DFT results

the gas-phase reaction W(C6H6)(CO)3 → W(C6H6)(CO)2 + CO; a collision-limit estimate on CCSD(T)//PBE0-D3(BJ) (remark: not checked against measurements; a ground state's spin is unsure); log10 of an upper bound on the high-pressure rate constant in s⁻¹ (200 °C) -8.1; log10 of an upper bound on the high-pressure rate constant in s⁻¹ (300 °C) -3.5; log10 of an upper bound on the high-pressure rate constant in s⁻¹ (400 °C) -0.3
the reaction Rh(EtCp)(cod)* + H* → Rh(cod)* + EtCpH* on Rh(211), EtCpH: 1-ethylcyclopentadiene, cod: 1,5-cyclooctadiene; rev-vdW-DF2 (remark: this method puts whole depositions too far uphill); reaction energy (each species adsorbed separately) -1.38 eV
theta-CuAl2, hafnium replacing aluminum; r2SCAN meta-GGA (remark: not checked against measurements); lowest principal value of the elastic dipole (positive if it expands the crystal) -0.3 eV; middle principal value of the elastic dipole (positive if it expands the crystal) 3.9 eV; highest principal value of the elastic dipole (positive if it expands the crystal) 9.4 eV
a parallel bilayer of BN in Ab Ab stacking, at +2% biaxial strain, sites lettered from the bottom, anions in capitals; DFT-LDA (remark: not checked against measurements); energy relative to Ab Bc stacking 28.68 meV per unit cell; interlayer spacing between the facing atomic planes 3.602 Å
HfN in Fm-3m, #225, sodium diffusion by exchange with a vacancy, on Hf's site, paired with a vacancy of Hf; PBEsol on r2SCAN geometries (remark: not checked against measurements); solute-vacancy binding energy (positive if they attract) 0.01 eV
perovskite KTaO3, (001) film at -1% biaxial strain, space group P4mm, pseudocubic axes a ≤ b; DFT (PBEsol) (remark: not checked against measurements; functionals disagree on how polar it is); mean polar displacement of Ta along a 0.000 Å; mean polar displacement of Ta along b 0.000 Å; mean polar displacement of Ta along c 0.068 Å
gas-phase reaction [AlH2Cl]2 → 2 AlH2Cl; a collision-limit estimate on ωB97M-V//PBE0-D3(BJ) (remark: not checked against measurements); log10 of an upper bound on the high-pressure rate constant in s⁻¹ (200 °C) 3.9; log10 of an upper bound on the high-pressure rate constant in s⁻¹ (300 °C) 6.2; log10 of an upper bound on the high-pressure rate constant in s⁻¹ (400 °C) 7.8
reaction Br2* → 2 Br* on Si-terminated hexagonal MoSi2(10-11); r2SCAN+rVV10//rev-vdW-DF2 (remark: the same calculation in rev-vdW-DF2 missed its lab check; no saddle, as the path falls straight to the products; a reactant or product has no intact minimum); energy of the proposed path's top relative to the gas-phase reactant -0.98 eV
reaction SiH2CH3* → CH3* + SiH2* on Si-terminated PtSi(011) (axes b < a < c); r2SCAN+rVV10//rev-vdW-DF2 (remark: not checked against measurements); reaction energy (each species adsorbed separately) -0.45 eV
beta-Si3N4, phosphorus replacing nitrogen, charge +1, spin 1/2, on the N site with 3 Si at a mean 1.73 Å, about C3h symmetry, nucleus: P with 3 Si at 2.12 to 2.13 Å, part of the defect and with the most spin; PBEsol on HSE06 geometries (remark: this charge is never the stable one); net spin on the atom (in its Voronoi cell) 0.570 electrons
ion-pair production in the gas phase (e + TiCl(OH)3 → TiCl(OH)2⁺ + OH⁻ + e); r2SCAN-D4//ωB97X-D3(BJ) (remark: not checked against measurements); thermochemical threshold energy at 0 K 10.71 eV
gas-phase ion-pair formation e⁻ + Se(iPr)Cl → Se(iPr)⁺ + Cl⁻ + e⁻; ωB97M-V//ωB97X-D3(BJ) (remark: not checked against measurements); thermochemical threshold energy at 0 K 7.65 eV